DFT results

We ran r2SCAN+rVV10 on a Ga atom (in CH3Ga; bonded to C, and to 2 N and Ga of the surface) of reacted GaMe3 (split into CH3Ga (on Ga and N) and 2 × CH3 (on Ga)) on clean GaN(10-10) (surface concentration Γ = 1.01 nm⁻²) (remark: other products may be lower) and found that its bond length d(Ga-C) is 1.93 Å, its adsorbate–substrate bond distance d(Ga–N) is 1.95 Å, its gallium–gallium bond length to the surface is 2.51 Å and its height relative to the topmost heavy atom of the surface before adsorption is 1.4 Å.
We ran r2SCAN+rVV10 on a Ga atom (in C2H6Ga; bonded to 2 C, and to 2 O of the surface) of the adsorbed product of the step O-H* + GaMe3 → O-GaMe2* + CH4 on hydroxylated rutile SnO2(110) slab, 4.7 terminal OH and 4.7 μ-OH per nm² (surface concentration Γ = 0.78 nm⁻²) (remark: the product may have lower forms) and found that its bond length d(Ga-C) is 1.96 Å, its shortest Ga(adsorbate)–O(surface) bond length is 1.95 Å, its longest Ga–O(surf) bond length is 2.03 Å and its height relative to the topmost heavy atom of the surface before adsorption is 1.0 Å.
When a Ga atom (in C2H6Ga; bonded to 2 C, and to Ge of the surface) of reacted GaMe3 (split into C2H6Ga (on Ge) and CH3 (on Si)) on clean p(2×2)-reconstructed Si0.5Ge0.5(100) surface with asymmetric dimers (surface concentration Γ = 0.82 nm⁻²) is calculated with r2SCAN+rVV10 (remark: one random arrangement of the alloy; other products may be lower), the bond length d(Ga-C) is 1.96 Å, the adsorbate–substrate bond distance d(Ga–Ge) is 2.41 Å and the height relative to the topmost heavy atom of the surface before adsorption is 1.5 Å.